First-principles data

Compound & Space group & Method & Result \\
\hline
orthorhombic intermetallic TaAl2 & Pnma & r²SCAN & Al–Al nearest-neighbor distance 2.65 Å; shortest Ta–Al bond length 2.70 Å \\
hexagonal intermetallic Sr5Al5Sn & P-6m2 & r²SCAN & Al–Al nearest-neighbor distance 2.71 Å; shortest Sr–Al bond length 3.34 Å; shortest Sr–Sn bond length 3.36 Å \\
hexagonal intermetallic Sc5ZrAl3 & P63/mcm & r²SCAN & shortest Sc–Al bond length 2.82 Å; Sc–Sc nearest-neighbor distance 3.07 Å; Zr–Zr nearest-neighbor distance 3.07 Å \\
orthorhombic intermetallic Y2Zn5Ga3 & Ibam & r²SCAN & shortest Zn–Ga bond length 2.39 Å; Zn–Zn nearest-neighbor distance 2.50 Å; shortest Y–Ga bond length 3.12 Å \\
monoclinic KAlGe2O6 & C2/c & r²SCAN & shortest Ge–O bond length 1.72 Å; shortest Al–O bond length 1.73 Å; shortest K–O bond length 2.57 Å \\
SrRuGa6 & P4/mmm & r²SCAN & Ga–Ga nearest-neighbor distance 2.47 Å; shortest Ru–Ga bond length 2.54 Å; shortest Sr–Ga bond length 3.28 Å \\
Zr5V5Si6 & Amm2 & r²SCAN & shortest V–Si bond length 2.48 Å; V–V nearest-neighbor distance 2.54 Å; shortest Zr–Si bond length 2.62 Å \\
Tl6TeS2 & P31m & r²SCAN+rVV10 & shortest Tl–S bond length 2.92 Å; shortest Tl–Te bond length 3.16 Å \\
trigonal BaBiPuO6 (barium bismuth plutonium oxide) & P-31c & r²SCAN+U & shortest Pu–O bond length 2.01 Å; shortest Bi–O bond length 2.34 Å; shortest Ba–O bond length 2.72 Å \\
monoclinic Ag2Cu2Cl5 (silver copper chloride) & P21/m & r²SCAN+U+rVV10 & shortest Cu–Cl bond length 2.18 Å; shortest Ag–Cl bond length 2.63 Å \\
monoclinic Cs2KCu2Br6 (cesium potassium copper bromide) & C2/m & r²SCAN+U+rVV10 & shortest Cu–Br bond length 2.32 Å; shortest K–Br bond length 3.17 Å; shortest Cs–Br bond length 3.60 Å \\
monoclinic Pb5MnS6 (lead manganese sulfide) & C2/m & r²SCAN+rVV10 & shortest Mn–S bond length 2.63 Å; shortest Pb–S bond length 2.84 Å \\
cubic AlAsTe & P213 & r²SCAN & shortest Al–As bond length 2.57 Å; shortest As–Te bond length 2.59 Å \\
La6AuAs5 & C2/m & r²SCAN+rVV10 & shortest La–As bond length 2.98 Å; shortest La–Au bond length 3.19 Å \\
monoclinic intermetallic ZrGa2Al6 & C2/m & r²SCAN & shortest Ga–Al bond length 2.70 Å; Al–Al nearest-neighbor distance 2.72 Å; shortest Zr–Ga bond length 2.86 Å \\
FrMo2O6 & Fd-3m & r²SCAN+U & shortest Mo–O bond length 1.93 Å; shortest Fr–O bond length 3.27 Å \\
monoclinic LaGd3S6 (lanthanum gadolinium sulfide) & P21/m & r²SCAN & shortest Gd–S bond length 2.69 Å; shortest La–S bond length 2.95 Å \\
NiAu2GeO4 & P2/m & r²SCAN+U & shortest Ge–O bond length 1.86 Å; shortest Ni–O bond length 2.05 Å; shortest Au–O bond length 2.09 Å \\
tetragonal intermetallic Nb2CrFe & P4/mmm & r²SCAN & shortest Nb–Cr bond length 2.67 Å; shortest Nb–Fe bond length 2.68 Å \\
monoclinic NiInS2 (nickel indium sulfide) & Cc & r²SCAN & shortest Ni–S bond length 2.25 Å; shortest In–S bond length 2.51 Å \\
monoclinic BaAl4Te7 (barium aluminum telluride) & Pc & r²SCAN+rVV10 & shortest Al–Te bond length 2.57 Å; shortest Ba–Te bond length 3.59 Å \\
monoclinic Th2PuS3 (thorium plutonium sulfide) & C2/m & r²SCAN & shortest Pu–S bond length 2.81 Å; shortest Th–S bond length 2.84 Å \\
orthorhombic CaScNi2Si4 (calcium scandium nickel silicide) & Amm2 & r²SCAN & shortest Ni–Si bond length 2.18 Å; shortest Sc–Ni bond length 2.94 Å; shortest Ca–Si bond length 2.97 Å \\
KRuH2Br8 & C2/m & r²SCAN+rVV10 & shortest H–Br bond length 1.46 Å; shortest Ru–Br bond length 2.46 Å; shortest K–Br bond length 3.27 Å \\